Calculated properties

monoclinic AlInNb2O8 (space group P2)
functional: OFR2
energy of mixing from InNbO4 and AlNbO4 in the P2/c structure: 28.26 meV/atom